DFT results

When the Nb_Hf substitution in the TiN(001)/amorphous HfO₂/TiN(001) sandwich containing 5.2 extra O per nm² (N = 8.6×10¹³ cm⁻², 2.6 Å from the electrode's outermost plane at interface 1, site with 1 N and 7 O bonds) is calculated with r²SCAN (remark: one site in one model), the number of Bader electrons that the electrode gains from the defect is 0.34, the length of the Nb atom's shortest bond, to O is 1.870 Å and the Bader charge of the Nb atom is 2.82 e.